{"compound": "Pt2GeSi", "space_group": "P21/m", "system": "(010) surface, 3.6 Å film", "method": "GGA-PBEsol", "density of states N(E) averaged over approximately E_F ± 0.2 eV [states/eV per atom]": 0.611}